DFT results

Q: What does DFT (PBEsol) give for Be2Mg2ZnO5 (space group Imm2, #44)?
A: The CBM effective mass is 0.39 mₑ.

Task: estimate the DFT (PBEsol) result for YScAl2N4 (space group Cmmm, #65).
Answer: CBM effective mass 0.22 mₑ

Task: estimate the PBE+D3(BJ) result for a sheet of Hf2TiSnS8 (space group Cm) (2 layers).
Answer: CBM effective mass 0.35 mₑ

Q: What does PBE+D3(BJ) give for a sheet of Ga2Te2ClI (space group P2/m, #10) (3-layer slab)?
A: The CBM effective mass is 0.31 mₑ.

Task: estimate the DFT (PBEsol) result for TiSi3O8 (space group Immm, #71).
Answer: CBM effective mass 1.46 mₑ

Task: estimate the DFT (PBEsol) result for Sn4SiGe3O16 (space group Immm, #71).
Answer: CBM effective mass 0.21 mₑ

Q: What does revPBE give for BaSrZrTiO6 (space group Pmmm, #47)?
A: The CBM effective mass is 0.63 mₑ.

Q: What does PW91 give for Hf2GeSiO8 (space group I-4, #82)?
A: The CBM effective mass is 1.18 mₑ.

Task: estimate the DFT-LDA result for Y2ScInN4 (space group I-4m2, #119).
Answer: CBM effective mass 0.30 mₑ

Q: What does DFT-LDA give for AlGaS3 (space group R3c, #161) (remark: doubtful)?
A: The CBM effective mass is 0.43 mₑ.

Task: estimate the DFT (PBEsol) result for CsRbAs2O4 (space group Pmc21, #26) (remark: doubtful).
Answer: CBM effective mass 2.90 mₑ

Q: What does SCAN give for BP (boron monophosphide) (space group P63/mmc, #194) (remark: doubtful: the gap is so narrow that the bands may be inverted)?
A: The CBM effective mass is 0.07 mₑ.
In experiments on BP (zincblende, F-43m), the electron mass is 0.67 m_e (300 K).

Q: What does DFT (PBE) give for InSc3O6 (space group R3, #146)?
A: The CBM effective mass is 0.62 mₑ.

Task: estimate the RPBE result for In2SeS (space group Pmn21, #31).
Answer: CBM effective mass 0.22 mₑ

Task: estimate the DFT (PBE) result for CdMgMoWO8 (space group P2, #3).
Answer: CBM effective mass 1.90 mₑ

Task: estimate the PBE+D3(BJ) result for α-caesium lead triiodide (space group Pm-3m, #221).
Answer: CBM effective mass 0.16 mₑ

Q: What does optB88-vdW give for K3AuSi3Ge (space group Pmn21, #31)?
A: The CBM effective mass is 0.66 mₑ.

Task: estimate the RPBE+D3 result for a sheet of SiS2 (silicon(IV) sulfide) (space group P42/nmc, #137) (4-layer slab).
Answer: CBM effective mass 0.28 mₑ

Task: estimate the DFT-LDA result for Li4ZrTiO6 (space group C2, #5).
Answer: CBM effective mass 0.99 mₑ

Task: estimate the DFT (PBE) result for GaAl4Sb5 (space group R3m).
Answer: CBM effective mass 0.05 mₑ

Task: estimate the DFT (PBEsol) result for SnSiGeN4 (space group P21/m, #11).
Answer: CBM effective mass 0.28 mₑ

Task: estimate the GLLB-SC result for Bi3SbS6 (space group Cm).
Answer: CBM effective mass 0.32 mₑ

Task: estimate the DFT (PBEsol) result for Sn4SeSO6 (space group R3m).
Answer: CBM effective mass 0.27 mₑ

Q: What does DFT (PBEsol) give for In4ScAlAs6 (space group P3m1, #156)?
A: The CBM effective mass is 0.05 mₑ.